## the reaction H2O* → OH* + H* on Ru(10-15) precovered with 1.8 acac per nm², 1.69 nm² cell, acac: acetylacetonate
optB88-vdW//rev-vdW-DF2 results
remark: the same calculation in rev-vdW-DF2 missed its lab check on clean surfaces' barriers; the barrier may be far too high, as the path may not begin at the reactant's lowest pose; the clean surface's cell may differ in width
transition-state energy relative to that on the clean surface, both referenced to the gas phase: 0.19 eV

## reaction MoF₆* + H* → MoF₅* + HF* on Mo(321) precovered with 10.8 H per nm², surface cell area 1.11 nm²
optB88-vdW//rev-vdW-DF2 results
remark: the same calculation in rev-vdW-DF2 missed its lab check on clean surfaces' barriers; the barrier may be too low, as DFT didn't follow the whole path; only an estimate, as no saddle converged; the clean surface's value is doubtful
transition-state energy relative to that on the clean surface, both referenced to the gas phase: 2.26 eV